DFT results

HfSn3S7Se (R3m)
functional: DFT (PBEsol)
remark: without LO-TO splitting
highest zone-center phonon: 325 cm-1

InBr2I (C2/m)
functional: DFT-LDA
remark: without LO-TO splitting
highest zone-center phonon: 173 cm-1

Sc2CH2 (P-3m1), biaxial ε∥ = +1%, (0001) plane
functional: r2SCAN meta-GGA
remark: without LO-TO splitting
highest zone-center phonon: 1168 cm-1

ZrRuAg2 (I4/mmm)
functional: HSE06 hybrid DFT
remark: without LO-TO splitting
highest zone-center phonon: 211 cm-1

InGa2NAs2 (Cm)
functional: DFT (PBEsol)
remark: without LO-TO splitting
highest zone-center phonon: 553 cm-1

ordered Cs0.5RbK0.5S (P-4m2)
functional: r2SCAN meta-GGA
remark: without LO-TO splitting
highest zone-center phonon: 181 cm-1

Ca3Ga6BiSb2 (C2/m)
functional: DFT (PBEsol)
remark: without LO-TO splitting
highest zone-center phonon: 213 cm-1

InGa4Al2P7 (R3m)
functional: r2SCAN meta-GGA
remark: without LO-TO splitting
highest zone-center phonon: 473 cm-1

GeBiSe3 (R-3)
functional: PET-OMat-S+D3(BJ) (machine-learned potential)
remark: without LO-TO splitting
highest zone-center phonon: 307 cm-1

Sr2Ca4TeSe5 (C2), +2.25% shear strain between [100] and [010]
functional: r2SCAN meta-GGA
remark: without LO-TO splitting
highest zone-center phonon: 228 cm-1

Ta2NbN3 (P-62c)
functional: HSE06 hybrid DFT
remark: without LO-TO splitting
highest zone-center phonon: 699 cm-1

Hg2Zn (P-3m1)
functional: r2SCAN meta-GGA
remark: doubtful: it relaxed to a cell whose proportions differ from the given one's by over 8%; without LO-TO splitting
highest zone-center phonon: 141 cm-1

LuTiSn (P4/nmm)
functional: HSE06 hybrid DFT
remark: without LO-TO splitting
highest zone-center phonon: 241 cm-1

Cd3PClI2 (Pm)
functional: r2SCAN meta-GGA
remark: without LO-TO splitting
highest zone-center phonon: 339 cm-1

hcp silver (P6_3/mmc), biaxial ε∥ = +1%, (11-20) plane
functional: EAM (force field)
remark: without LO-TO splitting
highest zone-center phonon: 163 cm-1

MnCdSe2 (R-3m)
functional: DFT (PBEsol)
remark: without LO-TO splitting
highest zone-center phonon: 297 cm-1

Y2AlSi2 (Immm), biaxial ε∥ = -0.5%, (001) plane
functional: PET-OMAD-S (machine-learned potential)
remark: without LO-TO splitting
highest zone-center phonon: 393 cm-1

Nb4Rh4Sn3Sb (P-43m), -0.5% biaxial strain in the (111) plane
functional: PET-OMat-S (machine-learned potential)
remark: without LO-TO splitting
highest zone-center phonon: 228 cm-1

Zr2Pt2GaSb (I-42d), +1.6% [110] uniaxial strain
functional: DFT (PBEsol)
remark: without LO-TO splitting
highest zone-center phonon: 232 cm-1

MnAl5 (P-62m), biaxial ε∥ = +1%, (0001) plane
functional: PET-OMat-S (machine-learned potential)
remark: without LO-TO splitting
highest zone-center phonon: 405 cm-1

ZnV2N4 (Fd-3m)
functional: r2SCAN meta-GGA
remark: without LO-TO splitting
highest zone-center phonon: 803 cm-1

RbLi5Bi2 (P3m1)
functional: DFT (PBEsol)
remark: without LO-TO splitting
highest zone-center phonon: 426 cm-1

Sr4PbS5 (I4/mmm)
functional: DFT (PBEsol)
remark: without LO-TO splitting
highest zone-center phonon: 253 cm-1

WSi (P2_13)
functional: r2SCAN meta-GGA
remark: without LO-TO splitting
highest zone-center phonon: 445 cm-1